Simulation summary

Crystal	Space group	Method	Remark	Result
AuTeH	P1̄, triclinic	rev-vdW-DF2	-	theoretical Eg 0.0 eV
In₂Ga₃As₃Bi₂	R3m, rhombohedral	GGA-PBEsol	-	formation energy -0.1 eV/atom
RbK4CuO2Se	P4/mmm	MACE-MPA-0 (machine-learned potential)	-	C44 5.46 GPa; Poisson's ratio νH in the Hill approximation 0.302; polycrystalline longitudinal elastic wave velocity vl 3.650 km/s; transverse sound velocity vt of the polycrystalline aggregate 1.944 km/s; ΘD (elastic) 211.4 K
K₂GeMoN₄	I4̄, tetragonal	SOGGA	-	mean atomic volume 16 Å³ per atom
Ge₇C	Pmm2, orthorhombic	r2SCAN meta-GGA	-	lowest q = 0 optical phonon frequency ν_opt (minus sign if imaginary) 75.28 cm^-1
Ba3Sr3S2Se4	C2	optB88-vdW	-	mean atomic volume 32 Å³ per atom
In₂B₂PSb₃	R3m, rhombohedral	r2SCAN meta-GGA	without LO-TO splitting	highest-frequency Γ mode without LO–TO splitting 652 cm^-1
Sr2ZnSe2F2	P-4m2	SevenNet-l3i5 (machine-learned potential)	-	Hill shear modulus 26.19 GPa; E_VRH 67.41 GPa; C11 103.6 GPa; C12 22.93 GPa; C13 36.83 GPa; C33 75.90 GPa
Cs2Na3LiF6	C2	GGA-PBEsol	-	B0 36 GPa
ordered Sc₀.₂₅Ga₀.₂₅Al₀.₅N	R3m, rhombohedral	LAK	-	effective mass of electrons 1.85 m_e
CrO	P42/mmc	HSE06 hybrid DFT	not the ground state	net magnetization 2.0 μ_B/atom
ordered WTiGe₀.₅Si₃.₅	P4mm, tetragonal	PET-MAD-S 1.6 (machine-learned potential)	-	mean atomic volume 14 Å³ per atom